Computed values

Q: What does HISS give for a Ge vacancy with added 3 H near the interface of pseudomorphic Si0.5Ge0.5 on Si(001) (3.5 Å into the Si0.5Ge0.5 from interface 1) (remark: one site in one model; not checked against measurements)?
A: The energy of reaction for passivation, with the atomic chemical potential fixed by H₂ molecules and EF at the centre of the Si₀.₅Ge₀.₅ band gap (negative if energy is released) is -2.10 eV.

Task: estimate the PBEsol ΔSCF on r²SCAN+rVV10 geometries result for a surface Hf atom (bonded to 6 O, and to N of the adsorbate; 1.9 Å below the adsorbate-free surface's top heavy atom) beside the adsorbed product of the step O-H* + Zr(NMe2)4 → O-Zr(NMe2)3* + HNMe2 on hydroxylated (-111) facet of m-HfO₂ bearing 2.3 terminal and 2.3 bridging OH groups plus 2.3 adsorbed H₂O per nm² (coverage 0.76 per nm²) (remark: its lab check passed, but had no case like this; its calibration, in a metal, may not carry over; the product may have lower forms; less sure for a transition metal in a compound).
Answer: Hf 4f7/2 BE (vs. E_vac of the adsorbate-free surface, one-point calibration to experiment) 20.74 eV

Q: What does RPBE//rev-vdW-DF2 give for Mo((CH3)3CN)2Cl2 adsorbed on Mo(110) precovered with 9.1 CO per nm² (1.75 nm² cell) (remark: the same calculation in rev-vdW-DF2 missed its lab check on clean surfaces; the surface itself rearranges; the layer rearranges into a higher form than its reference, and a lower one may exist; it may split as it lands; a ligand has nearly left the adsorbed molecule)?
A: The E_ads (negative if bound) is 2.83 eV.

Task: estimate the harmonic transition-state theory on RPBE//rev-vdW-DF2 result for the elementary step SiCl₃F* → SiCl₃* + F* at the Co/Si-terminated (110) surface of CoSi₂ (remark: the path may rise further; only an estimate, as no saddle converged; the reactant is unbound in this method, so this means little).
Answer: log₁₀ of the forward rate constant kf (s⁻¹) at 200 °C 2.5, log₁₀ of the forward rate constant kf (s⁻¹) at 300 °C 4.1 and log₁₀ of the forward rate constant kf (s⁻¹) at 400 °C 5.3

Task: estimate the binary-encounter-Bethe (BEB) theory on G0W0 levels//ωB97X-D3(BJ) result for gaseous Ga(NEt2)3 (name: tris(diethylamido)gallium) (remark: not checked against measurements).
Answer: total electron-impact ionization cross section Q_ion(50 eV) 44.4 Å², total electron-impact ionization cross section Q_ion(70 eV) 46.8 Å², total electron-impact ionization cross section Q_ion(100 eV) 45.5 Å², total electron-impact ionization cross section Q_ion(200 eV) 36.2 Å², total electron-impact ionization cross section Q_ion(500 eV) 21.4 Å² and total electron-impact ionization cross section Q_ion(1000 eV) 13.1 Å²

Q: What does HSE06 on r²SCAN geometries give for an In atom (bonded to 6 O at 2.10 to 2.30 Å) in amorphous In-Ga-Zn oxide (In:Ga:Zn = 2:1:3) (defect-free, quenched sample 6) (remark: such values missed their lab check, which had only other elements; a learned potential made the glass)?
A: The ¹¹⁵In NMR quadrupolar coupling parameter C_Q is -106 MHz.

Q: What does LAK on r²SCAN geometries give for an O atom (bonded to 1 In, 1 Ga and 2 Zn; 2.89 Å from the defect) at an O vacancy with one H 2.3 Å away (charge -1; as H on metal; the missing O was bonded to 1 Ga and 3 Zn; the metals nearest to the vacant site are Ga at 1.5 Å, Zn at 1.7 Å, Zn at 1.7 Å, Zn at 2.6 Å and In at 3.4 Å) in amorphous mixed oxide of indium, gallium and zinc in the atomic proportions 1:3:6 (remark: such values missed their lab check; a learned potential made the glass; metals trap two of the electrons, and in HSE06 such forms are almost never as stable as charge +1)?
A: The ¹⁷O quadrupole coupling constant (C_Q) is 2.31 MHz.

Task: estimate the r²SCAN result for S impurity at the Σ9 (114)[1-10] symmetric tilt grain boundary in body-centered cubic W (one solute atom per 0.85 nm²) (remark: this method missed its lab check).
Answer: energy change on moving the solute from a substitutional site in bulk W to the most stable segregation site -3.71 eV

Task: estimate the PBEsol result for a 5-atom Sb cluster on Si(100)-(2×1), with one H on each dimer atom (unreacted with the surface) (remark: the same calculation in r2SCAN+rVV10 missed its lab check; the flat form isn't level).
Answer: energy of the heaped or upright form relative to the flat-lying form -1.19 eV

Task: estimate the HSE06 on r²SCAN+rVV10 geometries result for wurtzite GaN with Mg on 18.8% of the cation sites and compensating vacancies on 6.25% of the N sites (stress-free, one quasi-random Ga39Mg9N45 cell, lowest unconstrained path found for polarization reversal in 48 formula units).
Answer: calculated Eg (at the transition state) 1.51 eV

Task: estimate the r²SCAN+rVV10 on rev-vdW-DF2 geometries result for an ordered monolayer of the amine C8H19N (R-NH2 → RNH2*, R = octyl) on bare Ta(110) surface (5.21 molecules per nm², 2 per cell) (remark: not checked against measurements).
Answer: per-molecule reaction energy ΔEr (from the uncoated surface and gaseous reactant, ΔEr < 0 favorable) -1.57 eV and work function Φ of the uncoated substrate 5.00 eV

Q: What does harmonic transition-state theory on RPBE//rev-vdW-DF2 give for the reaction Ni(CO)₄* → Ni(CO)₃* + CO* on Al/Ni-terminated NiAl(110) precovered with 2.1 CH₃CH(CH₂)CH₃ per nm² (0.94 nm² cell) (remark: an adsorbed state may be short-lived; no saddle, as the path falls straight to the products; may be too fast, as any rise to the separated fragments isn't counted; the reactant is unbound in this method, so this means little)?
A: The log₁₀ of the forward rate constant kf (s⁻¹) at 200 °C is 13.0, the log₁₀ of the forward rate constant kf (s⁻¹) at 300 °C is 13.1 and the log₁₀ of the forward rate constant kf (s⁻¹) at 400 °C is 13.1.

Q: What does RPBE ΔSCF on r²SCAN+rVV10 geometries give for a C atom (bonded to H, 2 C and Mo, and to Ru of the surface; C-C 1.43 Å, C-Mo 2.38 Å, C-surface Ru 2.49 Å) of intact adsorbed Mo(C6H6)2 on bare Ru(0001) (coverage 0.99 per nm²) (remark: not checked against measurements; partly dissociated, with a bond stretched by over 18%; at best metastable, as a reacted form is lower)?
A: The core-level C 1s binding-energy shift (relative to C bonded to H, 2 C and Mo in gaseous Mo(C6H6)2, after adding the adsorbate-free surface's work function) is -0.42 eV.

Q: What does r²SCAN on r²SCAN+rVV10 geometries give for a free-standing (101) film of 6 cation layers cut from tetragonal (P42/nmc) Hf0.5Zr0.5O2 (indexed on a 3.6 × 3.6 × 5.2 Å cell, Hf and Zr in alternate planes, with 2 H2O taken up on each face, doped with 2 Gd for Hf and 1 O vacancy per 45 Å² cell, dopants in the second cation layer at the face with the higher vacuum level before doping) (remark: not checked against measurements; includes a lasting rearrangement of the host; includes a move of the O vacancy to the surface; sensitive to the arrangement of H)?
A: The doping-induced change in the vacuum-level step (face with the higher undoped vacuum level minus face with the lower) is -1.75 eV.

Task: estimate the r²SCAN result for a freestanding 0.49 nm thick membrane with (111) surface orientation, made of cubic AlNb₃ (space group Pm-3n) (7 atomic layers, both faces Al-terminated, 300 K, current along [10-1], by projection on atomic spheres).
Answer: fraction of the ballistic conductance carried by layer 7 from the top (Al) 1.2 %

Q: What does ωB97M-V//ωB97X-D3(BJ) give for the gas-phase abstraction TaH3Cp2 + NH2 → TaH2Cp2 + NH3?
A: The transmission coefficient κ (Eckart tunneling, highest TS, 100 °C) is 1, the transmission coefficient κ (Eckart tunneling, highest TS, 200 °C) is 1, the transmission coefficient κ (Eckart tunneling, highest TS, 300 °C) is 1 and the transmission coefficient κ (Eckart tunneling, highest TS, 400 °C) is 1.